Formula & Case & Theory & Remark & CBM depth below vacuum [eV] \\
\hline
PtO$_2$ & 2D sheet, 2L, θ = 180°, O atop O & rSCAN & - & 5.56 \\
Bi$_2$Se$_2$Te & 2D sheet, bilayer, 180° twist, Se on top of Bi & PBE+rVV10L & - & 4.78 \\
WS$_2$ & 2D sheet & HSE06@PBE & - & 3.41 \\
HfSe$_2$ & 2D sheet, bilayer, 180° twist, Se on top of Hf & LDA & - & 5.95 \\
Hf$_2$N$_2$IBr & 2D sheet, bilayer, 180° twist, I on top of N & r2SCAN+rVV10 & doubtful & 4.80 \\
InGaS$_2$ & 2D sheet, double layer, 180° relative rotation, S facing a hollow of the other layer & HSE06 & doubtful & 4.45 \\
SnSiCS & 2D sheet, 2L, θ = 180°, Sn atop Sn & PBEsol & doubtful & 3.77 \\
SnSb2Te4 & sheet & r2SCAN & - & 4.16 \\
BiAsSe$_2$Te & 2D sheet & LDA & doubtful & 5.09 \\
SbBiSeTe$_2$ & 2D sheet & PBEsol+D3 & doubtful & 4.41 \\
PtS2 & sheet, two layers, turned 180°, S over a deeper S & HSE06 & doubtful & 4.48 \\
BiSbSe3 & sheet, two layers, turned 180°, Se over Sb & PBE+D3(BJ) & doubtful & 4.94 \\
Al$_2$SeS & 2D sheet, bilayer, 180° twist, Se on top of S & PW91 & doubtful & 4.17 \\
InGaSe2 & sheet, two layers, turned 180°, Se over a hollow & HSE06 & doubtful & 4.03 \\
InSe & 2D sheet & r2SCAN+rVV10 & - & 4.22 \\
GeBiSbS4 & sheet & HSE03 & doubtful & 6.10 \\